With DFT (r2SCAN), we obtain for Mn at the Ir/TiN coincidence phase boundary with (111) planes facing each other and Ti-terminated TiN (lowest-energy site, one solute atom per 1.02 nm², 16:13 surface unit cell match, twist angle 13.9°, TiN strain 0.8% and 0.8%) (remark: an idealized interface, with no sites tried inside the TiN) a shortest Mn–Ir interatomic distance involving the solute of 2.69 angstrom, a Mn solute charge from Bader analysis of 1.01 e, a Hirshfeld magnetic moment of the Mn solute of 3.55 Bohr magnetons and a Voronoi volume of the Mn solute of 14.3 Å³.